Calculated properties

Crystal	Symmetry	Case	Method	Result
Na₆PdI₈	I4/mmm	-	PBEsol+DMFT at 600 K	magnetic-ion contribution to the states at the poorer edge of that gap 0.0 %
Li₃MgCo₄O₈	R3̄m	element: Co	PBEsol+U+V (U and V by linear response)	highest PBEsol+U+V on-site magnetic moment 2.59 μB